DFT results

With PBE, we obtain for the Nd-Ni-Al compound Nd6Ni16Al7 (space group Fm-3m) a volume per atom of 15.8 Å3/atom.